Task: estimate the DFT (PBEsol) result for the band of the Si-O stretch of O bonded to Ru and Si (one mode per cell) at the reacting site after the step O-Ru(C5H5)* + H2O + H2O → O-Ru(OH)* + CpH + H2O (earlier: RuCp2 binds at O-H and loses Cp as CpH) on α-cristobalite SiO2(101) with a single-silanol density of 4.9 nm⁻² (1.6 nm² per periodic cell) (remark: the product may have lower forms).
Answer: average length of the bonds undergoing the stretching vibration 1.608 Å